{"compound": "Rb2Cd3O4", "space_group": "C2/c, No. 15", "method": "DFT-r2SCAN", "enthalpy of formation [eV per atom]": -1.3}
{"compound": "CaAgGe", "space_group": "Pnma", "method": "DFT-r2SCAN", "enthalpy of formation [eV per atom]": -0.5}